Calculated properties

| formula | symmetry | functional | result |
|---|---|---|---|
| LiAlO2 | P41212 | MACE-MPA-0 (machine-learned potential) | GH 53.75 GPa; VRH-averaged elastic modulus E 134.8 GPa; C11 138.2 GPa; C12 62.22 GPa; C13 63.86 GPa; C33 168.8 GPa |
| Al3PAs2 | P3m1 | revPBE | V/N 23.1 Å³/atom |